{"compound": "AB-type Cu-on-Cu(111) thermal ALD (A = Cu(acac)2, B = SiH4)", "system": "doses: 10 Pa for 2 s then 100 Pa for 10 s, with 5 s purges, acac: acetylacetonate", "method": "a mean-field microkinetic model on r2SCAN+rVV10//rev-vdW-DF2 (worse than guessing on published processes)", "remark": "this model missed its lab check; the precursor already loosens a ligand as it lands; the model has no sink for the precursor's carbon, so any that stays limits growth; no growth of Cu, with solid SiO2 favoured; that may be false, as this functional puts deposition too far uphill", "net Cu GPC at 100 °C [atoms/nm²]": 0.00, "net Cu GPC at 200 °C [atoms/nm²]": 0.00, "net Cu GPC at 300 °C [atoms/nm²]": 0.00, "net Cu GPC at 400 °C [atoms/nm²]": 0.00}